Within r²SCAN+rVV10, HgBe3O4 [P1] is found to have an enthalpy of formation of -2.33 eV per atom.
orthorhombic Mo$_{4}$Ni$_{3}$Si$_{5}$ [Amm2] was studied in r2SCAN, where its modulus of elasticity in shear equals 120 GPa and its Young's modulus equals 311 GPa.
orthorhombic Sr$_{2}$In$_{3}$N$_{2}$ [Immm] was studied in r2SCAN, where its volumetric mass density equals 6.10 g/cm^3, its formation energy with respect to competing phases equals 87 meV/atom, its E$_{coh}$ equals 3.39 eV per atom and its total density of states (TDOS) at E$_{F}$ equals 0.09 per eV per atom.
hexagonal LaCoSn [P6$_{3}$/mmc] was studied in r2SCAN, where its theoretical E$_{g}$ equals 0.00 eV.
Within r2SCAN, the (001) surface plane of orthorhombic Cs$_{2}$Au$_{3}$ [Immm] is found to have a surface energy per unit area of 0.16 J m-2.
triclinic Mn$_{2}$VS$_{4}$ [P-1] was studied in r²SCAN+rVV10, where its volumetric mass density equals 4.00 g/cm^3, its formation energy with respect to competing phases equals 29 meV/atom, its E$_{coh}$ equals 4.52 eV per atom and its total density of states (TDOS) at E$_{F}$ equals 0.20 per eV per atom.
Within r²SCAN+U, orthorhombic ZrV$_{2}$O$_{6}$ [Pca2$_{1}$] is found to have a volumetric mass density of 5.18 g/cm^3 and a formation energy with respect to competing phases of 16 meV/atom.
Within r²SCAN+U, orthorhombic NiPtGeO$_{5}$ [Pnnm] is found to have a volumetric mass density of 6.49 g/cm^3 and a formation energy with respect to competing phases of 120 meV/atom.
Within r2SCAN, orthorhombic Ca$_{2}$MgO$_{3}$ [Pmn2$_{1}$] is found to have a mean atomic volume of 13.1 Å³ per atom.
Within BEEF-vdW, orthorhombic Pt$_{4}$Au$_{5}$P [Cmmm] (compare: mixture) is found to have an E$_{f}$ (BEEF-vdW) of -0.110 eV per atom, a Bayesian error estimate for the energy of formation (BEEF-vdW) of 0.027 eV per atom, a spread of ΔE = E − E(competing-phase mixture) of 18 meV/atom and a share of ensemble functionals that energetically favor it over the mixture of competing phases of 21 %.
Within r²SCAN+rVV10, triclinic ErYO$_{2}$(SeO$_{4}$) [P-1] is found to have an enthalpy of formation of -2.65 eV per atom.
orthorhombic MnVO$_{4}$ [Imma] was studied in r²SCAN+U, where its magnetic moment equals 0.00 μB/atom.